Calculated properties

Ga5MnZr in No. 123 | DFT (PBEsol) | density of states within about 0.4 eV of the Fermi level: 0.530 states/eV per atom | spin polarisation near the Fermi level: -29.56 % | largest spin moment on one atom: 1.070 μB
TiCuAg2S4 in No. 121 | HSE06 hybrid DFT | density of states within about 0.4 eV of the Fermi level: 0.429 states/eV per atom
Sn2Ge4Te7 in No. 166, Si on the Ge site (site 2 of 2), site fraction 1/16 | r2SCAN meta-GGA | density of states within about 0.4 eV of the Fermi level: 0.404 states/eV per atom
Sc9Mg3O2 in No. 164 | DFT-LDA | density of states within about 0.4 eV of the Fermi level: 1.004 states/eV per atom
Sn2TaS4Se2 in No. 12, neutral native Se interstitial, 27-atom supercell | HSE06+D3(BJ) | density of states within about 0.4 eV of the Fermi level: 0.183 states/eV per atom
Al5Ni2Nb in No. 12 | HSE06 hybrid DFT | density of states within about 0.4 eV of the Fermi level: 0.221 states/eV per atom
TiMo2Si2C5 in P3m1 | HSE06 hybrid DFT | density of states within about 0.4 eV of the Fermi level: 0.359 states/eV per atom
Ti9HfGe6 in No. 149 | r²SCAN+SOC | density of states within about 0.4 eV of the Fermi level: 0.676 states/eV per atom